{"formula": "Mg7Ga4", "sg": "P-6m2", "case": "Si substituting for Ga (11-fold site), 1 in 12", "xc": "r²SCAN", "substitution energy [eV]": 0.30}
{"formula": "neptunium trihydride", "sg": "P-3m1", "case": "lanthanum substitutional on neptunium, 1 out of 12", "xc": "optPBE-vdW", "remark": "doubtful: it includes the strain energy of another functional's geometry", "substitution energy [eV]": -1.15}
{"formula": "rock-salt tin selenide", "sg": "Fm-3m", "case": "lead substitutional on tin, 1 out of 16", "xc": "PBEsol", "substitution energy [eV]": -0.16}
{"formula": "Ag2BaBiP", "sg": "P4/nmm", "case": "magnesium substitutional on silver (4-fold site), 1 out of 16", "xc": "mBEEF", "remark": "doubtful: it includes the strain energy of another functional's geometry", "substitution energy [eV]": -1.29}
{"formula": "CaGaSiSr", "sg": "Amm2", "case": "tantalum substitutional on calcium, 1 out of 7", "xc": "HSE06", "substitution energy [eV]": 2.83}
{"formula": "Nb3In", "sg": "Pm-3n", "case": "Al substituting for In, 1 in 8", "xc": "PBEsol", "substitution energy [eV]": -0.71}
{"formula": "Ni2Si2Zr", "sg": "I4/mmm", "case": "magnesium substitutional on nickel, 1 out of 10", "xc": "HSE06", "substitution energy [eV]": 1.73}
{"formula": "As2Ga3N", "sg": "C2221", "case": "indium substitutional on gallium (next to 2 N), 1 out of 12", "xc": "PET-OMat-S (machine-learned potential)", "substitution energy [eV]": 0.44}
{"formula": "dicobalt boride", "sg": "I4/mcm", "case": "germanium substitutional on cobalt, 1 out of 16", "xc": "PBEsol", "substitution energy [eV]": 0.66}
{"formula": "Al2IrRu3Ti2", "sg": "P4/mmm", "case": "cobalt substitutional on ruthenium (next to 4 Al and 4 Ti), 1 out of 12", "xc": "LDA", "remark": "doubtful: it includes the strain energy of another functional's geometry", "substitution energy [eV]": 0.22}
{"formula": "CoGe2IrV2", "sg": "Pm", "case": "palladium substitutional on iridium (site 3 of 4), 1 out of 8", "xc": "r²SCAN", "substitution energy [eV]": 1.24}
{"formula": "RuB", "sg": "P-6m2", "case": "Cd substituting for Ru, 1 in 18", "xc": "PBEsol", "substitution energy [eV]": 4.25}
{"formula": "OZr3", "sg": "P6322", "case": "chromium substitutional on zirconium, 1 out of 18", "xc": "r2SCAN+rVV10", "remark": "doubtful: it includes the strain energy of another functional's geometry", "substitution energy [eV]": 1.71}
{"formula": "Pd2Au", "sg": "I4/mmm", "case": "Cd substituting for Au, 1 in 9", "xc": "LDA", "remark": "doubtful: it includes the strain energy of another functional's geometry", "substitution energy [eV]": -1.12}
{"formula": "InPd2SbTi2", "sg": "Fdd2", "case": "cadmium substitutional on indium, 1 out of 4", "xc": "r2SCAN+D3(BJ)-ATM", "remark": "doubtful: it includes the strain energy of another functional's geometry", "substitution energy [eV]": 1.22}
{"formula": "CaGa4O7", "sg": "C2/c", "case": "rhenium substitutional on gallium (site 2 of 2), 1 out of 8", "xc": "optB86b-vdW", "remark": "doubtful: it includes the strain energy of another functional's geometry", "substitution energy [eV]": 5.09}